Simulation summary

Task: estimate the hybrid DFT (HSE06) result for Tl2Sr11Zn23O36 [P1].
Answer: calculated band gap 2.17 eV

Q: What does r2SCAN+rVV10 give for Cs4ZnSe4 [P21212]?
A: The calculated band gap is 1.86 eV.